DFT results

We ran PET-OMat-S (machine-learned potential) on a Ti$_{2}$NbPt$_{3}$(001) slab [Imma] (5.9-Å-thick slab) and found that its surface energy σ is 2.19 J/m2.
We ran r2SCAN on RuPtP [F$\bar{4}$3m] and found that its average DOS within approximately ±0.2 eV of the Fermi level is 0.324 states/eV per atom and its mean Fermi speed is 8.958 10⁵ m/s.
We ran PET-OMAD-S+D3(BJ) (machine-learned potential) on a neutral Si-on-Ge antisite (site 1 of 2) in ZrGe$_{2}$Si$_{3}$N$_{8}$ [Cc] (vs. pure elements, 28 atoms/cell) and found that its energy of formation is -2.19 eV.
We ran r2SCAN+SOC on a neutral Ti vacancy (site 2 of 2) in Ti6NbMoC4 [R3m] (24-atom cell, from the pure elements) (remark: doubtful: it includes the strain energy of another functional's geometry) and found that its energy of formation is 4.18 eV.